[HSE06 hybrid DFT] GaAlBSbP2 (#5): calculated energy gap = 0.89 eV
[r2SCAN meta-GGA] Pb2Se3S (R-3m): D_calc = 6.539 g/cm3, mean nearest-neighbor separation = 2.772 Å, lattice parameter a = 7.818 Å, length of lattice vector c = 19.67 Å, average distance from S to its 3 nearest neighbors = 2.705 Å, average distance from Se to its 3 nearest neighbors = 2.822 Å
[r²SCAN+rVV10] Pb3WO6 (#12): formation energy from the elements = -1.78 eV atom⁻¹
[r2SCAN meta-GGA] Ba2Ag2Cd2S5 (#12): harmonic average of the effective mass of holes over crystal directions = 0.530 mₑ, highest zone-center phonon frequency of the computed cell = 305.5 1/cm